rhombohedral DyTlSe2 (#166), vacancy on the Se sublattice; HSE (remark: further charges may be stable; 4f levels left out); ε(2+/+) − Ev: 0.63 eV; Ec − ε(2+/+): 1.07 eV; ε(+/0) − Ev: 0.88 eV; Ec − ε(+/0): 0.82 eV
tetragonal MgAg2GeO4 (#82), Ge on the Mg site; r2SCAN with HSE06 band edges (remark: further charges may be stable); ε(+/0) − Ev: 1.93 eV
tetragonal BiCa2SrN (#123), vanadium incorporated on the Ca sublattice; r2SCAN+rVV10 with HSE06 band edges (remark: further charges may be stable); ε(2+/+) − Ev: 0.39 eV; Ec − ε(2+/+): 0.44 eV; Ec − ε(+/0): 0.22 eV
monoclinic Ga2SrAs2 (#10), O incorporated on the As sublattice, crystallographic site 2n, (x, y, z) = (0.26, 0.5, 0.53); HSE; ε(+/0) − Ev: 0.24 eV; Ec − ε(+/0): 0.59 eV; ε(0/-) − Ev: 0.46 eV; Ec − ε(0/-): 0.37 eV